First-principles data

formula, case, method, remark, result
second intermediate in the aqueous cleavage of the Si-N bond of Si(NH2)F2-N(SiH3)2 (a cluster model of silicon nitride) by HF with H3PO4, "3 further explicit waters, etchant at 1 mol/L, its parts already together, associative path; at this point: adduct", B3LYP-D4/C-PCM, a structure keeps a stray imaginary mode, Si–N distance to the leaving group 1.843 Å; Si–O distance to the incoming group 1.879 Å; angle subtended at the central atom by the added group and the leaving group 93 degrees
first intermediate in the aqueous cleavage of the Si-N bond of Si(NHSiH3)(NH2)2-NHSiH3 (a cluster model of silicon nitride) by HF with H3PO4, "3 further explicit waters, etchant at 1 mol/L, its parts already together, associative path; at this point: adduct", B3LYP-D4/C-PCM, -, Si–N distance to the leaving group 1.743 Å; Si–F distance to the incoming group 1.716 Å; angle subtended at the central atom by the added group and the leaving group 91 degrees